With DFT-PBEsol, we obtain for a neutral antimony-on-nickel antisite defect (Sb_Ni) in YbNiSb half-Heusler (supercell size: 24 atoms) a mean outward displacement of first-shell atoms from the defect site of 0.227 Å and a greatest distance moved by any host atom of 0.291 Å.

Calculations on Mg2AgAuIn2Te6 (#1) with MACE-MPA-0+D3(BJ) (machine-learned potential) yield a volume per atom of 33.1 Å^3/atom.

Calculations on the (100) surface of Ta2Ge (Pnma) (10.2 Å film) with DFT-PBEsol yield a surface formation energy of 3.17 J/m².

Calculations on SrNi2Si (Pmmn) with PET-OMat-S (machine-learned potential) yield a bulk elastic modulus of 67 GPa.